crystal & system & theory & remark & calculated band gap (counting any defect levels) [eV] \\
\hline
cerium-doped tetragonal-phase Hf0.5Zr0.5O2 (P42/nmc), doping level 6.25% of cation sites & epitaxial constraint: polar phase (001), biaxial strain -3%, orientation of lowest energy for this phase, 1 SQS, Hf15Zr15Ce2O64 & GGA-PBEsol & not checked against measurements & 2.46 \\